Calculated properties

rhombohedral ZrW3C4 (space group R-3m, #166); SevenNet-l3i5 (machine-learned potential); bulk modulus K 305 GPa
cubic Ni2AlO4 (space group Fd-3m, #227); DFT-PBE; bulk modulus K 198 GPa